First-principles data

The etch step PF3(g) → F (on 1 Al) + PF2 (on 1 Al and 1 O), with the surface's Al-O parted (PF3 breaking its P-F bond) on bare (0001) surface of α-Al2O3 (A_cell = 1.37 nm²) was studied in RPBE//r2SCAN+rVV10 (remark: not checked against measurements), where its forward barrier from the adsorbed state equals 0.42 eV, its barrier height relative to the separated reactants equals 0.34 eV and its energy barrier for the reverse reaction equals 1.59 eV.
Within HSE06, Bi on Zn's site in Zn4SeS3 [P-43m] (an ordered alloy) is found to have a most positive thermodynamically stable charge state of 1 e and a q_min (lowest stable charge state) of -1 e.
N on O's site next to Ta on Zr's site in monoclinic ZrO2 [P21/c] (charge -1, spin 1/2, on the O site with 4 Zr at a mean 2.21 Å, about C1 symmetry, nucleus: Ta with 6 O at 2.06 to 2.26 Å and 1 N at 2.11 Å, part of the defect and with the most spin) was studied in r2SCAN on HSE06 geometries (remark: transition-metal guests' couplings missed their lab check; the orbital term is left out, and may be large; the isotropic part lacks core polarization; in a test radical the isotropic part was over 25% off the all-electron value), where its dipolar hyperfine coupling constant of ¹⁸¹Ta (T in A∥ = a_iso + 2T) equals 54.5 MHz.
A surface Ge atom (bonded to 3 Ge, and to Cl of the adsorbate; 0.6 Å below the adsorbate-free surface's top heavy atom) beside intact adsorbed AlCl3 on bare Ge(100), with buckled dimers (p(2×2)) (coverage 0.78 per nm²) was studied in r2SCAN+rVV10, where its Ge-Ge bond length (min) equals 2.45 angstrom, its maximum bond distance r_max(Ge–Ge) equals 2.58 angstrom and its distance from surface Ge to the bonded Cl atom of the adsorbate equals 2.48 angstrom.
The etch step CH3Cl(g) → CH3 (on 1 Si) + Cl (on 1 Si) (CH3Cl breaking its C-Cl bond) on bare silicon (111) surface, 2×2 adatom–rest-atom reconstruction (1.54 nm² slab cell) was studied in r2SCAN+rVV10, where its Cl-C separation at the saddle point (bond broken in the reaction) equals 2.10 angstrom and its lower bound on the imaginary frequency of the transition state equals 398 cm^-1.
Within ωB97M-V/SMD//B3LYP-D4, OH⁻-induced Si–Si cleavage of Si(OH)3-SiF3 in water (cluster model for Si) (3 added explicit waters, c(etchant) = 1 mol/L, along the associative path) (remark: this method missed its lab check) is found to have a Gibbs energy of the fourth transition state relative to the separated reactants (Si-O forms and 2 H transfers, 25 °C) of -8.3 kJ/mol and a G(product complex) − G(separated reactants) at 25 °C of -127.2 kJ/mol.
Within PBE0-D3(BJ)/SMD//B3LYP-D4 with no outer waters, the aqueous conversion of [Cd(C2H3N3)2(H2O)4]²⁺ (octahedral, singlet, ligand bound by 2 ring N, protonated at ring N ×2) to [Cd(C2H3N3)2(H2O)3]²⁺ (trigonal bipyramidal, singlet, ligand bound by 2 ring N, protonated at ring N ×2) (balanced by liquid water; ligand, in any protonation state: 1,2,4-triazole) (remark: not checked against measurements) is found to have a standard Gibbs energy difference (products − reactants) at 25 °C of 8.4 kJ/mol.
A C atom (in C5HF6O2; bonded to H and 2 C) of reacted hexafluoroacetylacetone (enol) (split into C5HF6O2 (on Hf) and H (on O)) on HfO2(001) (monoclinic, hydroxylated, bridging OH at 7.6 nm⁻²) (coverage 0.95 × 10¹⁴ cm⁻²) was studied in r2SCAN ΔSCF on r2SCAN+rVV10 geometries (remark: not checked against measurements; other products may be lower), where its C 1s core-level shift (CLS) referenced to C bonded to H and 2 C atoms in gas-phase hexafluoroacetylacetone (Hhfac) equals -1.97 eV, its initial-state part of the C 1s shift (relative to C bonded to H and 2 C in gaseous Hhfac) equals -0.80 eV and its final-state (screening) part of the C 1s shift (relative to C bonded to H and 2 C in gaseous Hhfac) equals -1.17 eV.